First-principles data

[GGA-PBE] VMn2As12 (#15): total magnetic moment per atom = 0.08 μB per atom